{"compound": "RhH", "space_group": "Fm-3m", "method": "r²SCAN", "magnetic moment per atom [μ_B/atom]": 0.40}
{"compound": "SrCaPd2H2", "space_group": "P4mm", "method": "r²SCAN", "mean atomic volume [A^3/atom]": 16.5}